First-principles data

At the PET-OMat-S+D3(BJ) (machine-learned potential) level, CuAgB2S4 in I-4 (+2.4% biaxial strain in the (100) plane, other dimensions held) shows a strain energy per atom of 12.00 meV atom⁻¹ and a mean biaxial stress (tension positive) of 5.164 GPa.